gaseous ZrF4(PH3)⁻ (doublet, in loosely held pieces, anion of: tetrafluoro(phosphine)zirconium) was studied in ωB97X-D3(BJ), where its shortest Zr-F distance equals 1.992 Å and its Zr-P distance equals 4.442 Å.